{"formula": "Rh2Au3Zn4(0001) surface", "sg": "P-3m1", "case": "t_film = 8.2 Å", "xc": "DFT (PBEsol)", "density of states within about 0.2 eV of the Fermi energy [states/eV per atom]": 0.457}
{"formula": "ordered In0.25Ga0.75P", "sg": "Amm2", "case": "Zn dopant on an In site, 1 in every 4 substituted", "xc": "r2SCAN+rVV10", "ΔE_sub [eV]": 0.48}